* rhombohedral Ga2Al5P7 (R3m): PET-OMat-S+D3(BJ) (machine-learned potential) minimum optical phonon frequency ω_min at the Γ point (imaginary modes negative) 50.10 1/cm, average lattice thermal conductivity at 300 K 45.79 W m-1 K-1, lattice thermal conductivity κ⊥ (normal to c) at 300 K 53.85 W m-1 K-1, lattice thermal conductivity κL along c at 300 K 29.67 W m-1 K-1, orientation-averaged phonon thermal conductivity at 300 K for isotopically pure material 46.71 W m-1 K-1
* trigonal HfNb3C2P2 (P3m1): PET-MAD-S 1.6 (machine-learned potential) compression modulus 198 GPa
* rhombohedral CaLa2Au (R-3m): HSE mean density of states in a window of roughly ±0.2 eV centred on EF 1.149 states/eV per atom, Fermi-surface average of vF 2.556 10⁵ m/s, VRH shear modulus G 5.95 GPa, VRH Young's modulus 16.28 GPa, elastic stiffness constant C11 29.62 GPa, elastic stiffness constant C12 16.03 GPa
* cubic Ni6In2N (Fm-3m): r²SCAN+SOC (remark: doubtful: the average over energy may be far from the value at the Fermi level itself, and can even change the other way) mean density of states in a window of roughly ±0.2 eV centred on EF 0.576 states/eV per atom
* trigonal CaAl2SiSn (P3m1): DFT-LDA mean density of states in a window of roughly ±0.2 eV centred on EF 0.204 states/eV per atom
* monoclinic LaInSe3 (P2_1/m): rev-vdW-DF2 heat of formation -1.2 eV per atom
* orthorhombic TaSb2 (Immm): DFT-LDA mean density of states in a window of roughly ±0.2 eV centred on EF 0.858 states/eV per atom
* tetragonal Ba2ScAuO4 (P4/mmm): MACE-MPA-0 (machine-learned potential) (remark: without LO-TO splitting) ω_max(Γ) 605 1/cm
* LaLu3N2Se2F2 (Cm), +0.5% biaxial strain in the (010) plane: GGA-PBEsol strain energy 0.378 meV per atom, average in-plane stress (tensile positive) 0.636 GPa
* hexagonal Hf4AlSiC2 (P-6m2): MACE-MPA-0 (machine-learned potential) minimum optical phonon frequency ω_min at the Γ point (imaginary modes negative) 57.89 1/cm
* Cs2PbCl2At2 (I4/mmm), at 6 GPa: BEEF-vdW computed electronic band gap 2.2 eV
* rhombohedral Sc2SeO (R-3m): GGA-PBEsol elastic stiffness constant C13 76.46 GPa, elastic stiffness constant C33 224.6 GPa, elastic stiffness constant C44 88.14 GPa, ν (Hill average) 0.236, aggregate compressional wave velocity VP 6.705 km/s, aggregate shear-wave velocity VS 3.943 km/s